Computed values

r2SCAN predicts that FeV2Ti8 in #12 has an elastic constant (C44) of 53.2 GPa, an elastic constant (C55) of 29.8 GPa, an elastic constant (C66) of 53.2 GPa, an elastic constant (C15) of -5.5 GPa, an elastic constant (C25) of 1.0 GPa and an elastic constant (C35) of 3.9 GPa.

r2SCAN+rVV10 gives Pb2FeC6N6 in #147 an elastic constant (C11) of 69.4 GPa, an elastic constant (C12) of 27.0 GPa, an elastic constant (C13) of 21.5 GPa, an elastic constant (C33) of 20.5 GPa, an elastic constant (C44) of 27.9 GPa and an elastic constant (C14) of 12.1 GPa.